{"formula": "MgCd2Hg2Se5", "sg": "I-4m2", "case": "+1.6% biaxial strain in the (001) plane, other dimensions held", "xc": "HSE06", "calculated smallest direct gap [eV]": 0.914, "energy relative to the unstrained cell [meV/atom]": 4.274, "mean in-plane stress, positive in tension [GPa]": 1.602}
{"formula": "monoclinic Ca₂HgO₂I₂", "sg": "C2/m, no. 12", "case": "keeping the Ca₂HgO₂Br₂ lattice", "xc": "PBEsol", "calculated smallest direct gap [eV]": 2.623}
{"formula": "tetragonal Cd₂TeSO₈", "sg": "P-4m2, no. 115", "xc": "HSE06", "calculated smallest direct gap [eV]": 4.030}
{"formula": "rhombohedral Ca₄MgTe₅", "sg": "R-3m, no. 166", "case": "pressure: 1.5 GPa", "xc": "LAK", "calculated smallest direct gap [eV]": 2.879}